Computed values

crystal & case & method & remark & result \\
\hline
a-InGaZnO$_4$ (low density, 5.24 g/cc) & O atom (bonded to 1 In, 1 Ga and 1 Zn; to 1 In and 2 Ga without the defect; 1.82 Å from the defect) at an O vacancy (charge +2; the missing O was bonded to 1 Ga and 2 Zn; nearest metals Zn at 1.9 Å, Zn at 2.0 Å, Ga at 2.2 Å, Zn at 3.3 Å and Ga at 3.5 Å) & r2SCAN meta-GGA & such values missed their lab check; a learned potential made the glass & ¹⁷O quadrupole coupling constant (C_Q) 4.25 MHz; electric field gradient asymmetry parameter 0.57 \\
amorphous In-Ga-Zn oxide (In:Ga:Zn = 4:1:1) & O atom (neighbours Ga at 1.93 Å (which has 5 O), In at 2.12 Å (6 O), In at 2.27 Å (6 O), In at 2.58 Å (6 O); 2.44 Å from the defect) at interstitial H (charge -1; as H on metal; nearest metals In at 1.9 Å, In at 2.2 Å, In at 2.5 Å, In at 2.6 Å and Zn at 3.2 Å) & HSE06 ΔSCF on r²SCAN geometries & not checked against measurements; a learned potential made the glass; usually not the lowest form at this charge; includes a lasting rearrangement of the glass; without the cell's charged background, about 0.2 eV higher per unit of positive charge & O 1s chemical shift in binding energy, referenced to the average of all O sites in the defect-free film -0.54 eV \\
stack of two identically oriented BN monolayers gliding from the Ab Bc to the Ab Ca arrangement & at 2 GPa vertical pressure, sites listed from the bottom up, capitals for anions & r²SCAN+rVV10 & not checked against measurements & formation energy of a shear domain wall within the FK model 0.936 eV/nm; tensile-type domain boundary energy (Frenkel-Kontorova) 1.491 eV/nm; tensile soliton width (Frenkel-Kontorova model) 8.74 nm \\
w-GaN:(Zn,O) with Zn substituting 8.33% of cations and O substituting 8.33% of anions & 0 GPa, Ga$_{44}$Zn$_4$N$_{44}$O$_4$ quasirandom supercell, single configuration & DFT (PBEsol) & not checked against measurements & cell parameter a 3.188 angstrom; unit-cell parameter c 5.192 angstrom \\
adlayer of cymene on Ru(10-15) & 1.69 nm² cell, cymene: p-cymene & rev-vdW-DF2 & not checked against measurements & average E$_{ads}$ at 0.6 adsorbates/nm², negative for exothermic adsorption -2.88 eV; average E$_{ads}$ at 1.2 adsorbates/nm², negative for exothermic adsorption -2.65 eV; average E$_{ads}$ at 1.8 adsorbates/nm², negative for exothermic adsorption -2.50 eV; average E$_{ads}$ at 2.4 adsorbates/nm², negative for exothermic adsorption -1.95 eV \\
Mo_S in free-standing monolayer 2H-MoS$_2$ under 2% biaxial tensile strain & - & HSE06 hybrid DFT & not checked against measurements & E^f[X⁰] with bcc Mo and α-S as reference states 5.10 eV; neutral-state formation energy at the Mo-rich chemical potential limit 3.66 eV; neutral-state formation energy at the S-rich chemical potential limit 7.99 eV \\
clean W(110) & HfCl4 adsorbed on a full inhibitor layer of (dimethylamino)trimethylsilane (bound by SiMe3(NMe2) → SiC5H14N* + ½ H2; 2.0 per nm²), 1.48 nm² slab cell, gas phase at 10 Pa & transition-state theory on optB88-vdW//r²SCAN+rVV10 & not checked against measurements; it binds more strongly between the inhibitors; with estimated vibrations & log10 of the equilibrium site occupancy (fraction of sites) by the intact molecule at 250 °C, neglecting reactions -8.5 \\
amorphous SiO2 with 4.1 Si-CH3 per nm² & surface O atom (bonded to Si, and to Hf of the adsorbate; 0.5 Å below the adsorbate-free surface's top heavy atom) beside reacted HfCl4 (split into Cl3Hf (on O) and Cl (on Si)), coverage 0.69 per nm² & r²SCAN on r²SCAN+rVV10 geometries & one small patch, and a learned potential made the glass; other products may be lower & net Bader charge of the oxygen atom in the ground state -1.40 e; QTAIM charge of O in the presence of the core hole, including the hole's charge -0.81 e \\
In-Ga-Zn oxide (amorphous, 2:1:1 metal atomic ratio) & O atom (bonded to 1 In, 1 Ga and 1 Zn; 3.80 Å from the defect) at interstitial H (charge -1; as H on metal; nearest metals Ga at 1.7 Å, Ga at 1.7 Å, Ga at 2.8 Å, Ga at 3.1 Å and Zn at 3.3 Å) & LAK on r²SCAN geometries & such values missed their lab check; a learned potential made the glass; usually not the lowest form at this charge & ¹⁷O quadrupole coupling constant (C_Q) 5.04 MHz \\
gas-phase reaction [LiBr]2 → 2 LiBr & - & ωB97M-V//PBE0-D3(BJ) & - & Δ$_{diss}$H(298 K) 198.0 kJ/mol; reaction Gibbs free energy at 298 K and 1 bar 158 kJ/mol; reaction Gibbs free energy at 500 K and 1 bar 132 kJ/mol; reaction Gibbs free energy at 700 K and 1 bar 105 kJ/mol \\
gas-phase dissociative ionization e⁻ + W(vinyl)F5 → WF5⁺ + C2H3 + 2 e⁻ & - & r²SCAN-D4//ωB97X-D3(BJ) & not checked against measurements & thermochemical onset at 0 K 11.25 eV \\
Ir(acac)(CO)$_2$/H$_2$ thermal ALD process for Ir on Ir(211) & doses: 10 Pa for 2 s then 100 Pa for 10 s, with 5 s purges, acac: acetylacetonate & a mean-field microkinetic model on rev-vdW-DF2 (worse than guessing on published processes) & this model missed its lab check; every site acts as a step edge in the model; the precursor already loosens a ligand as it lands; the model has no sink for the precursor's carbon, so any that stays limits growth; self-limited growth & net growth per cycle (GPC) of Ir at 200 °C 4.4 atoms/nm²; net growth per cycle (GPC) of Ir at 300 °C 4.3 atoms/nm²; net growth per cycle (GPC) of Ir at 400 °C 4.5 atoms/nm² \\